First-principles data

We ran r²SCAN+rVV10 on a freestanding (001)-oriented monoclinic Hf₀.₅Zr₀.₅O₂ (P21/c) thin film with a thickness of 4 cation layers (Hf/Zr alternating plane by plane, after adsorption of 2 H₂O per side per 27 Å² cell) (remark: not checked against measurements) and found that its surface stress along the 5.11 Å cell edge (tensile positive) is 0.08 N/m, its surface stress f⊥ (perpendicular to the 5.11 Å cell edge, positive for tension) is 1.40 N/m and its abs. shear surface stress (along the 5.11 Å cell axis) is 0.59 N/m.
We ran transition-state theory on HSE06-D3(BJ)//r²SCAN+rVV10 on the reaction OH* + EtSH → SEt* + H2O (surface group's replacement) on hydroxylated α-cristobalite SiO₂(101) with 4.9 single silanols per nm² (1.63 nm² surface cell) (remark: not checked against measurements) and found that its log10 of the rate constant in s⁻¹ from the adsorbed state at 300 °C is -1.6 and its log10 of the rate constant in s⁻¹ from the adsorbed state at 400 °C is 0.4.
When an O atom (bonded to 2 Ga and 1 Zn; 2.33 Å from the defect) at an O vacancy holding one H (charge +1; as H on metal; the missing O was bonded to 2 Ga and 1 Zn; nearest metals Ga at 1.8 Å, Ga at 2.0 Å, Zn at 2.7 Å, Zn at 2.9 Å and Zn at 3.2 Å) in InGaZnO₄ quenched into the amorphous state at 3 K ps⁻¹ is calculated with DFT-r2SCAN (remark: not checked against measurements; a learned potential made the glass; without the cell's charged background, about 0.2 eV higher per unit of positive charge; with the core hole its sign may differ), the initial-state O 1s core-level binding energy shift relative to the O average in the defect-free film is 0.41 eV and the change in the atom's initial-state O 1s binding energy on introducing the defect is -0.03 eV.
When interstitially incorporated Al in amorphous HfSiO₄ (in charge state +1, EF = (E_VBM + E_CBM)/2, averaged over the most favourable site per cell) is calculated with DFT-r2SCAN (remark: not checked against measurements; a learned potential made the glass), the E_sol (ref. bulk Al) is -0.67 eV and the solution energy relative to an isolated Al atom is -4.25 eV.
We ran r²SCAN+rVV10 on Ca-doped, O-deficient Pca2_1 Hf₀.₅Zr₀.₅O₂ with Ca on 3.12% of cation sites and O vacancies on 1.56% (charge-compensating) plus 3.12% (uncompensated) of the O sites (cell and ions relaxed to zero stress, single Zr₁₆Hf₁₅CaO₆₁ SQS cell) (remark: not checked against measurements) and found that its VRH bulk modulus is 215 GPa and its G_VRH is 104 GPa.
When the gas-phase oxidative addition Ir(C2H4)Cp + NH3 → IrH(C2H4)(NH2)Cp is calculated with transition-state theory with Eckart tunneling on r²SCAN-D4//ωB97X-D3(BJ) (remark: the same calculation in ωB97M-V missed its lab check on rates; overstated, as the saddle lies below the reactants; may be far slower at low pressure), the log10 k_HPL at 100 °C (k in cm³/molecule/s) is -11.6, the log10 k_HPL at 200 °C (k in cm³/molecule/s) is -12.0, the log10 k_HPL at 300 °C (k in cm³/molecule/s) is -12.2 and the log10 k_HPL at 400 °C (k in cm³/molecule/s) is -12.3.
When gaseous SiClBr2 (name: dibromochlorosilyl radical) is calculated with ωB97X-D3(BJ), the zero-point vibrational energy is 0.117 eV.
We ran DFT-r2SCAN on an O atom (bonded to 2 In and 2 Zn; 2.86 Å from the defect) at an O vacancy (charge +2; the missing O was bonded to 2 In and 1 Zn; nearest metals In at 2.3 Å, Zn at 2.3 Å, In at 2.7 Å, Zn at 2.8 Å and Zn at 2.9 Å) in indium zinc oxide (amorphous, 1 In per 3 Zn) (remark: not checked against measurements; a learned potential made the glass; without the cell's charged background, about 0.2 eV higher per unit of positive charge; with the core hole its sign may differ) and found that its initial-state O 1s core-level binding energy shift relative to the O average in the defect-free film is 0.35 eV and its change in the atom's initial-state O 1s binding energy on introducing the defect is 0.35 eV.